DFT results

Calculations on ZnSe in P63mc (keeping the ZnS lattice) with PBE yield a stiffness matrix element C33 of 171.9 GPa and a stiffness matrix element C44 of 18.64 GPa.

With LDA, we obtain for InAl2P3 in I-4m2 (remark: without LO-TO splitting) a top zone-centre optical mode of 433 cm⁻¹.

With PBE, we obtain for Pb3Cd5Te8 in Cm a me* of 0.23 m0.

Calculations on ScInAl2O6 in P-3m1 (at 6 GPa) with LDA yield a harmonic average of the effective mass of holes over crystal directions of 1.550 m0.

Calculations on ZnNi2O4 in Fd-3m with PBEsol yield a magnetization M of 0.28 μB per atom.

With LDA, we obtain for Hf2BiKO6 in I-42m a calculated band gap Eg of 2.30 eV.

Calculations on NbTa5N6 in Cm ([010] axis strained uniaxially by -2%) with PBE yield a d_max from N to its first coordination shell of 2.175 Å and a mean lateral strain ε_lat of 0.467 %.

With PET-MAD-S 1.6 (machine-learned potential), we obtain for SnCsI2Br perovskite in P4/mmm ([100] axis strained uniaxially by -1.5%) (remark: without LO-TO splitting) a top zone-centre optical mode of 73 cm⁻¹.

With PBE, we obtain for Sn2CdCa in P4/mmm (under biaxial strain of +1.2% in the (001) plane) a lattice strain perpendicular to the (001) planes of -1.004 %.

With PBE, we obtain for HfTa2N3 in P-6m2 an electronic DOS in a window of about ±0.4 eV centered on the Fermi energy of 0.366 states/eV per atom.

With rev-vdW-DF2, we obtain for Nb4TaN5 in Cm (remark: doubtful: it includes the strain energy of another functional's geometry) a formation enthalpy of -1.34 eV atom⁻¹.

Calculations on beta1-Ni3Si with PBE yield a ν_VRH of 0.288, a longitudinal sound velocity vl (polycrystalline) of 6.703 km s⁻¹, a transverse elastic wave velocity in the polycrystal of 3.658 km s⁻¹ and an elastic Debye temperature θD of 550.0 K.